With r2SCAN+rVV10, we obtain for CF3COOH adsorbed on amorphous SiO2 film surface with an areal OH density of 4.1/nm² (A = 1.45 nm² per cell) (remark: one patch of a glass that a learned potential made; the slab has a lower form) a nearest-neighbour distance from the molecule's H to surface O of 1.69 Å, a nearest-neighbour distance from the molecule's O to surface H of 1.75 Å, a maximum relative elongation of the molecule's O–H bonds on adsorption of 3 % and a net molecular charge in the adsorbed state (Bader partitioning) of -0.03 e.